Compound; Case; Method; Remark; Result
gas-phase reaction Al(C2H5)2Cp → Al(C2H5)(CH2)Cp + CH3; -; CCSD(T)//PBE0-D3(BJ); not checked against measurements; ΔH_298K of reaction 340.0 kJ/mol
the gas-phase reaction SiH3(NiPr2) → SiH4 + iPrN=CMe2; -; PBE0-D3(BJ); not checked against measurements; "ΔH_298K for the reaction 111.0 kJ/mol; entropy of reaction, ΔS_rxn (T = 298 K, P = 1 bar) 157 J/(mol K)"
gas-phase reaction Sc(hfac)3 + H2O → Sc(OH)(hfac)2 + Hhfac; hfac: hexafluoroacetylacetonato; r²SCAN-D4//PBE0-D3(BJ); not checked against measurements; ΔH_298K for the reaction 94.2 kJ/mol
gas-phase reaction cyclo[CH2CH2CH2CH2CH2CH2CHCH] → cyclo[CH2CH2CH2CHCH2CH2CHCH] + H; -; rev-vdW-DF2//PBE0-D3(BJ); not checked against measurements; ΔH_298K of reaction 378.2 kJ/mol
gas-phase protolysis Al(N(CH3)2)3 + HI → Al(N(CH3)2)2I + HN(CH3)2; -; r²SCAN-D4//ωB97X-D3(BJ); -; 298 K reaction enthalpy -68.1 kJ/mol
gas-phase reaction Co(tmeda)Cl2 → Co(tmeda)Cl + Cl; tmeda: tetramethylethylenediamine; CCSD(T)//PBE0-D3(BJ); "not checked against measurements; the program warned about an electronic state"; ΔH_298K of reaction 418.8 kJ/mol
gas-phase reaction BiBr3 + NH3 → BiBr2(NH2) + HBr; -; PBE0-D3(BJ); not checked against measurements; "ΔH_298K for the reaction 105.8 kJ/mol; entropy of reaction, ΔS_rxn (T = 298 K, P = 1 bar) 15 J/(mol K)"
the gas-phase protolysis Al(C2H5)3 + HI → Al(C2H5)2I + C2H6; -; r²SCAN-D4//ωB97X-D3(BJ); -; 298 K reaction enthalpy -175.8 kJ/mol
gas-phase formation of Ir(CH3)(CO)4 and AlH(CH3)2 from IrH(CO)4 and Al(CH3)3 via ligand exchange; -; ωB97M-V//ωB97X-D3(BJ); not checked against measurements; "298 K reaction enthalpy 77.1 kJ/mol; molar Gibbs energy change on reaction at 100 °C and a pressure of 1 bar 77.3 kJ/mol; molar Gibbs energy change on reaction at 200 °C and a pressure of 1 bar 77.1 kJ/mol; molar Gibbs energy change on reaction at 300 °C and a pressure of 1 bar 76.9 kJ/mol; molar Gibbs energy change on reaction at 400 °C and a pressure of 1 bar 76.6 kJ/mol"
gas-phase reaction Nb(OMe)5 + NH3 → Nb(NH2)(OMe)4 + MeOH; -; ωB97M-V//PBE0-D3(BJ); not checked against measurements; "ΔH_298K for the reaction 47.1 kJ/mol; ΔrG (298 K, 1 bar) 43 kJ/mol; ΔrG (500 K, 1 bar) 40 kJ/mol; ΔrG (700 K, 1 bar) 36 kJ/mol"
protolytic elimination of HCl from RhCl(PF3)2 + CH3OH to form Rh(CH3O)(PF3)2 in the gas phase; -; CCSD(T)//ωB97X-D3(BJ); the same calculation in ωB97M-V missed its lab check on transition metals' reaction enthalpies; 298 K reaction enthalpy 56.3 kJ/mol
gas-phase reaction Ru(CH2CHCH2)2(cod) → Ru(CH2CHCH2)(cod) + CH2CHCH2; cod: 1,5-cyclooctadiene; r²SCAN+rVV10//PBE0-D3(BJ); not checked against measurements; ΔH_298K of reaction 228.5 kJ/mol